## amorphous In-Ga-Zn oxide (In:Ga:Zn = 5:1:6), Ga atom (bonded to 5 O; 3.75 Å from the defect) at an O vacancy holding two H (charge 0; as two H on metals; the missing O was bonded to 1 In and 3 Zn; nearest metals Zn at 1.9 Å, Zn at 1.9 Å, In at 2.1 Å, Zn at 2.2 Å and In at 3.6 Å)
r²SCAN results
remark: not checked against measurements; a learned potential made the glass; with the core hole its sign may differ
initial-state ΔBE(Ga 1s) vs. the Ga mean in the defect-free film: 0.01 eV
initial-state Ga 1s core-level shift (CLS) from the same atom's binding energy in the pristine structure: -0.03 eV

## isolated neutral Ca–In diatomic system, lowest electronic state found, spin-unrestricted
scalar-relativistic r2SCAN results
remark: spin-contaminated, so the true ground state's may differ
number of spin-up minus spin-down electrons with the atoms 2.8 Å apart: 1

## amorphous InGaZnO4, In atom (bonded to 6 O; 3.53 Å from the defect) at an O vacancy (charge 0; the missing O was bonded to 1 In, 1 Ga and 1 Zn; nearest metals In at 1.8 Å, Zn at 1.9 Å, Ga at 2.3 Å, In at 2.9 Å and In at 3.5 Å)
LAK on r2SCAN geometries results
remark: such values missed their lab check, which had only other elements; a learned potential made the glass
¹¹⁵In quadrupole coupling C_Q (eQV_zz/h): 113 MHz

## reaction Ru(dmbd)(CO)3* → Ru(dmbd)(CO)2* + CO* on Ru(0001) precovered with 5.0 O per nm², 1.59 nm² cell, dmbd: 2,3-dimethylbutadiene
harmonic transition-state theory on RPBE//rev-vdW-DF2 results
remark: may be too fast, as any rise to the separated fragments isn't counted
log10(k_f/s⁻¹) at 200 °C: 13.0
log10(k_f/s⁻¹) at 300 °C: 13.0
log10(k_f/s⁻¹) at 400 °C: 13.0
log10 of the reactive sticking coefficient at 300 °C, neglecting site blocking by the layer: -5.8

## hafnium zirconium oxide HfZrO₄ (Pc, no. 7), C on the O site, polar orthorhombic phase, Hf and Zr in alternate (001) planes, charge +3, spin 1/2, on the O site with 2 Hf and 2 Zr at a mean 2.19 Å, about C1 symmetry, nucleus: Hf with 7 O at 2.03 to 2.25 Å, 3.2 Å from the atom with the most spin
r2SCAN on HSE06 geometries results
remark: the isotropic part lacks core polarization
¹⁷⁷Hf isotropic hyperfine parameter a_iso: 31.4 MHz
axial part (A∥ − A_iso)/2 of the ¹⁷⁷Hf hyperfine tensor: 1.78 MHz

## H/4H-SiC(0001) (one H on every first-layer Si), butanethiol adsorbed, 0.98 nm² cell, gas at 10 Pa
transition-state theory on optB88-vdW//r2SCAN+rVV10 results
remark: not checked against measurements; on the hexagonally stacked one of this polytype's two terraces
log10 of the fractional coverage of physisorbed or chemisorbed intact molecules in equilibrium with the gas at 250 °C, not counting reactions: -8.2

## RhAl intermetallic (Pm3̄m, no. 221), one H atom captured by the Al monovacancy, H next to 2 Rh and 1 Al
r2SCAN+rVV10 on rescaled r2SCAN geometries results
remark: not checked against measurements
binding energy E_b between the vacancy and the H interstitial (zero-point vibrations omitted, positive if binding is favourable): 1.01 eV
trapping energy of interstitial hydrogen at the vacancy (positive if trapping is favourable, including r2SCAN zero-point energy): 1.02 eV

## reaction Mo(C6H6)* → Mo(cyclo[CCHCHCHCHCH])* + H* on Mo(110)
RPBE//rev-vdW-DF2 results
remark: this method puts whole depositions too far uphill
reaction energy for separately adsorbed reactants and products: -0.36 eV

## Mg_Sc in Al₃Sc(111) (Al/Sc-terminated, site depth 4.9 Å)
r2SCAN+rVV10 on rescaled rev-vdW-DF2 geometries results
remark: the same calculation in rev-vdW-DF2 missed its lab check on pure metals
E_f(Mg_Sc) with respect to solid Mg and Sc: 2.26 eV

## Si, substitutional C impurity next to the Co interstitial, charge 0, spin 1/2, about C2v symmetry, nucleus: Si with 4 Si at 2.36 to 2.44 Å, 4.7 Å from the atom with the most spin, mean of 2 alike
DD-PBE0 on HSE06 geometries results
remark: the isotropic part lacks core polarization
²⁹Si isotropic hf coupling (A_xx + A_yy + A_zz)/3: 5.95 MHz
axial component b of the ²⁹Si hyperfine tensor (A∥ = a + 2b): -0.07 MHz

## gas-phase GaCl₃(CO) fragmenting into GaCl₂(CO) and atomic chlorine
ωB97M-V//ωB97X-D3(BJ) results
remark: not checked against measurements
bond strength (BDE, 0 K): 4.25 eV

## Mn substituting for Al at the Σ3 (111)[11̄0] symmetric tilt grain boundary in CsCl-type NiAl, 3.52 solute atoms per nm²
PBEsol + Landauer transport results
remark: the same calculation in r2SCAN missed its lab check on pure metals' clean boundaries; what a magnetic solute adds depends strongly on the functional; may not be converged
ΔRA relative to the clean boundary: 0.314 fΩ m²
area-normalized resistance: 0.993 fΩ m²
average electron reflection coefficient: 51.8 %
conductance per area from the Landauer formula: 0.5220 ×10¹⁵ S/m²

## Cu2O (Pn-3m), vacancy of O next to interstitial H, charge +1, D2d but nearly Td symmetry, local vibrational mode: the 2nd highest of 2
r²SCAN results
remark: the H fills the vacancy
proportion of the vibrational mode's kinetic energy localised on the hydrogen of the defect: 0.99
vibration angle of the defect's H atom from a ⟨100⟩ direction: 9 deg

## InP(100)-(2×2), ending in P dimers with one H each, band of the bend of PH bonded to two In and P (the lower in wavenumber of 2 such; 4 modes per cell), 1.4 nm² cell
GGA-PBEsol results
remark: not checked against measurements; rough, from few k-points
infrared band strength per cell, summed over the two in-plane axes: 1100 km/mol

## Pt_Al defect in the topmost plane of the Al-terminated (100) surface of RuAl
BEEF-vdW on rescaled rev-vdW-DF2 geometries results
remark: the same calculation in rev-vdW-DF2 missed its lab check on pure metals
E_f(Pt_Al) with respect to solid Pt and Al: 1.04 eV
segregation energy E_seg with respect to the same type of site at a depth of 5.8 Å (negative if this site is favoured): -0.89 eV

## amorphous ternary oxide containing indium and gallium in a mole ratio of 1 to 2, In atom (neighbours O at 1.99, 2.07, 2.13 and 2.27 Å; nearest metal Ga at 3.00 Å; 2.29 Å from the defect) at an O vacancy (charge +1; the missing O was bonded to 4 In; nearest metals In at 2.2 Å, In at 2.3 Å, In at 2.3 Å, Ga at 3.3 Å and Ga at 3.6 Å)
LAK on r2SCAN geometries results
remark: a learned potential made the glass; it may ionize in a larger cell; this form is never the stable one in HSE06
atomic s spin population ρ_s in the PAW sphere: 0.040 electrons
p-orbital spin population in the atom's PAW sphere: 0.025 electrons
on-site d spin population (PAW sphere): 0.008 electrons

## an O vacancy with added 2 F near the interface of amorphous HfO2 on amorphous InGa3Zn2O8, 0.1 Å into the amorphous HfO2 from interface 2
TASK results
remark: one site in one model; the glass itself may hold the carrier; includes a wider rearrangement of the stack; the same calculation in HSE06 missed its lab check
(+2/0) charge transition level above the a-InGa₃Zn₂O₈ VBM: 0.18 eV

## aqueous cleavage of the Si-O bond of SiF3-OSO2OH (a cluster model of SiO2 in sulfuric acid) by acid hydrolysis with H3O⁺, 3 further explicit waters, etchant at 1 mol/L, associative path
PBE0-D3(BJ)/SMD//B3LYP-D4 results
remark: this method missed its lab check; a lower path may exist; probably too high, as the hydronium must stay beside the bond
Δ‡G at 25 °C (greatest increase from the reactants or any preceding local minimum): 31.3 kJ/mol
base-10 logarithm of the per-bond Eyring rate in s⁻¹ at 25 °C and an etchant concentration of 1 mol L⁻¹: 7.3

## amorphous ternary oxide containing gallium and zinc in a mole ratio of 1 to 1, O atom (neighbours Ga at 1.93 Å (which has 3 O), Zn at 1.96 Å (3 O), Zn at 2.01 Å (4 O), Zn at 2.18 Å (6 O); 2.59 Å from the defect) at an O vacancy holding one H (charge 0; as H on metal; the missing O was bonded to 2 Ga and 2 Zn; nearest metals Ga at 1.8 Å, Ga at 1.8 Å, Zn at 2.3 Å, Zn at 2.3 Å and Zn at 3.5 Å)
HSE06 on r2SCAN geometries results
remark: a learned potential made the glass; this form is never the stable one in HSE06
atomic s spin population ρ_s in the PAW sphere: 0.008 electrons
p-orbital spin population in the atom's PAW sphere: 0.059 electrons

## a-Ta₂O₅ slab with 4.7 surface OH per nm², reaction O-H* + Si(nPr)(OMe)3 → O-Si(nPr)(OMe)2* + MeOH (Si(nPr)(OMe)3 = trimethoxy(propyl)silane), 1.27 nm² cell
r2SCAN+rVV10 results
remark: not checked against measurements; one patch of a glass that a learned potential made; the slab has a lower form
annealed-surface reaction energy, separated reactants to separated products: -1.32 eV

## reaction Al(EtCp)(CH3)2* → Al(EtCp)(CH3)* + CH3* on Al/Ir-terminated IrAl(110)
rev-vdW-DF2 results
remark: this method puts whole depositions too far uphill
reaction energy for separately adsorbed reactants and products: -0.29 eV

## amorphous ternary oxide containing indium and gallium in a mole ratio of 3 to 1, O atom (neighbours Ga at 1.82 Å (which has 4 O), In at 2.08 Å (5 O), In at 2.13 Å (5 O); 2.39 Å from the defect) at an O vacancy (charge +2; the missing O was bonded to 4 In; nearest metals In at 2.4 Å, In at 2.5 Å, In at 2.6 Å, In at 3.1 Å and In at 3.2 Å)
r2SCAN ΔSCF results
remark: not checked against measurements; a learned potential made the glass; includes a lasting rearrangement of the glass; without the cell's charged background, about 0.2 eV higher per unit of positive charge
oxygen 1s core-level binding energy minus its mean value in the film without defects: 0.34 eV

## surface decomposition of SiHBr* to SiBr* + H* on the Si termination of TaSi₂(101̄2)
rev-vdW-DF2 results
remark: not checked against measurements; the surface itself rearranges
reaction energy for separately adsorbed reactants and products: -0.20 eV

## a single W adatom on Ta(110) with Sn in a quarter of its top layer
RPBE results
remark: the same calculation in r2SCAN+rVV10 missed its lab check on metal adatoms; the added element's arrangement is assumed
adsorption energy referenced to the isolated gas-phase atom (negative if bound): -5.300 eV